r2SCAN+rVV10 predicts that the I4/mmm TiAl3(001)/R-3m Sb2Te3(0001) interface (remark: this method failed a lab check: work of separation) has an ideal work of separation (W_sep) of 1.28 J/m².
r2SCAN+rVV10 predicts that the P21/m ZrS3(001)/F-43m AlSb(110) interface has an ideal work of separation (W_sep) of 0.40 J/m², a minimum atom–atom distance between film and substrate of 2.27 Å and a dipole potential step across the interface of 0.82 eV.